Calculated properties

We ran ωB97M-V//ωB97X-D3(BJ) on the gas-phase dissociation W(NtBu)2(NMe2)⁺ → W(NtBu)2⁺ + NMe2 (remark: not checked against measurements) and found that its dissociation energy at 0 K is 3.99 eV.
We ran rev-vdW-DF2 on antiparallel bilayer SnSe₂ sliding from AbC AcB to AbC BaC stacking (under a vertical pressure of 1 GPa, sites lettered from the bottom, anions in capitals) (remark: the same calculation in r2SCAN+rVV10 missed its lab check; sensitive to the choice of valence shells) and found that its width of a shear stacking boundary according to the Frenkel-Kontorova model is 2.45 nm.